Computed values

We ran PBEsol ΔSCF on r²SCAN+rVV10 geometries on a surface Hf atom (bonded to 5 O and N, and to Cl of the adsorbate; 1.2 Å below the adsorbate-free surface's top heavy atom) beside reacted HCl (split into Cl (on Hf) and H (on O)) on aminated monoclinic HfO2(001), with 3.8 bridging NH2 and 3.8 bridging OH per nm² (coverage 0.95 per nm²) (remark: its lab check passed, but had no case like this; the surface is metastable, as it has a lower form; other products may be lower; less sure for a transition metal in a compound) and found that its core-level Hf 4f7/2 binding-energy shift (relative to the substrate's own line) is 0.17 eV.